| formula | system | method | remark | result |
|---|---|---|---|---|
| single gas-phase pair of neutral S and Ag atoms | lowest electronic state found, the interaction energy over the bare nuclei's repulsion | scalar-relativistic r²SCAN | not checked against measurements | screening function (0.25 Å apart) 0.186; screening function (0.3 Å apart) 0.148; screening function (0.35 Å apart) 0.120; screening function (0.4 Å apart) 0.0959; screening function (0.45 Å apart) 0.0774; screening function (0.5 Å apart) 0.0633 |
| Cl substituting for Ru at the Σ7 (321)[-111] symmetric tilt grain boundary in CsCl-type RuAl | substituting for Ru 2.7 Å from the boundary plane, one solute atom per 1.00 nm² | DFT-r2SCAN | not checked against measurements | segregation energy from a substitutional site in bulk RuAl (negative if bound) -0.69 eV |
| anatase TiO<sub>2</sub>(001) surface hydroxylated with 4.7 singly coordinated (terminal) OH per nm² | reaction O-TiCl3* + H2O → O-TiCl2(OH)* + HCl (co-reactant's ligand exchange; following O-H* + TiCl4 → O-TiCl3* + HCl; the grafted Ti is bonded to one O and one OH of the surface), 1.28 nm² cell | r²SCAN+rVV10 | not checked against measurements; other bonds change too | reaction energy (from the separated reactants to the separated products) -0.19 eV |
| AlN (aluminum nitride) | aluminum-site scandium (ScAl) | DD-RSH-CAM | a charge may not be stable | lowest stable charge -1 e |
| A-type La<sub>2</sub>O<sub>3</sub> | lanthanum-site silicon (SiLa), charge +1, atom: O with 1 Si at 1.65 Å and 3 La at 2.66 to 2.81 Å, 1.6 Å from the defect | r²SCAN ΔSCF | such values missed their lab check | core-level O 1s binding-energy shift (relative to the same site in the perfect crystal) 1.19 eV; core-level O 1s binding-energy shift (relative to the mean over O's sites in the perfect crystal) 1.32 eV; initial-state part of the O 1s shift (relative to the same site in the perfect crystal) 0.59 eV; final-state (screening) part of the O 1s shift (relative to the same site in the perfect crystal) 0.60 eV |
| SiBr<sub>2</sub>(CH<sub>3</sub>)<sub>2</sub>/W(110) | - | detailed balance with unit sticking on r²SCAN+rVV10//rev-vdW-DF2 | the same calculation in rev-vdW-DF2 missed its lab check on binding energies | log10 of the desorption rate constant in s⁻¹ (200 °C) 6.1; log10 of the desorption rate constant in s⁻¹ (300 °C) 7.8; log10 of the desorption rate constant in s⁻¹ (400 °C) 9.0 |
| otherwise hydrogen-terminated GaN(0001) surface with one substitutional scandium atom on the nearest same-sublattice top-layer site not bonded to the reaction site | reaction NH3(g) + CH3* → NH2* + CH4(g) (exchange with a surface group; the molecule's H atom bonds to the surface group's C atom, and the rest of the molecule stays on the surface) at a surface Ga atom, H on three top atoms in four, a neighbouring Ga bears H, 1.05 nm² cell | RPBE//r²SCAN+rVV10 | not checked against measurements; the barrier may be largely the molecule's release from another site; the surface rearranged as it relaxed | activation barrier (from the adsorbed state) 1.62 eV; transition-state energy (relative to the separated reactants) 1.32 eV; reverse barrier (from the adsorbed products) 0.34 eV |
| H<sub>2</sub>O adsorbed on a bare TiC(100) slab | coverage 0.82 per nm², intact | rev-vdW-DF2 | the same calculation in r2SCAN+rVV10 missed its lab check | adsorption energy (negative if bound) -0.61 eV |
| otherwise H-covered Si(001)-2×1 with unrebonded SB steps | reaction SiH4(g) → SiH3* + H* (dissociative adsorption) at two neighbouring atoms of a step's edge (bare Si and bare Si), 4.73 nm² cell | r²SCAN+rVV10 | not checked against measurements | adsorption energy before reaction (negative if bound) -0.21 eV; reaction energy (from the separated reactants to the product) -2.29 eV |
| hydroxylated monoclinic HfO2(001), with 7.6 bridging OH per nm², after replacing 3.8 OH per nm² by Cl | 1.05 nm² cell | r²SCAN+rVV10 | from a provisional projection | mean Cl-Hf ICOHP (added Cl bonded to 1 Hf) -4.52 eV; mean Cl-Hf bond order ICOBI (added Cl bonded to 1 Hf) 0.71 |
| amorphous InGaZnO4 | O atom (bonded to 2 In, 1 Ga and 1 Zn at 1.86 to 2.34 Å), defect-free, quenched sample 1 | LAK on r²SCAN geometries | such values missed their lab check; a learned potential made the glass | quadrupole coupling C_Q of ¹⁷O -3.06 MHz |
| acid dissociation [TaO(OH)<sub>4</sub>(H<sub>2</sub>O)]⁻ ⇌ [TaO(OH)<sub>5</sub>]²⁻ + H⁺ in aqueous solution | - | PBE0-D3(BJ)/SMD//B3LYP-D4 with no outer waters and a literature proton hydration energy | the same calculation in ωB97M-V/SMD missed its lab check; the method's mean absolute error on like measurements is 4.1 log units | pKa at 25 °C 16.4 |